First-principles data

At the LDA level, cuprite-type Ag2O [Pn-3m] shows a C11 of 104.4 GPa, a C12 of 103.4 GPa and a C44 of -3.74 GPa. According to LDA, RuCu [Pm-3m] (remark: doubtful) has a C11 of 290.4 GPa and a Poisson's ratio (Hill) of 0.364.